Calculated properties

## the gas-phase silylation RhCl3 + SiH2Cl2 → Rh(SiHCl2)Cl2 + HCl
ωB97X-D3(BJ) results
remark: a ground state's spin is unsure
newly formed Rh–Si bond distance in product 1: 2.22 Å
Mayer bond index for the Rh-Si bond formed in the first product: 1.04
Hirshfeld charge of Rh in the first product: 0.35 e